Calculated properties

formula; symmetry; case; method; remark; computed largest gap near E_F [eV]
H4FeO2Br2; C2/m; Cr_Fe defect, 1 of 5 replaced; M06-SX; doubtful; 3.891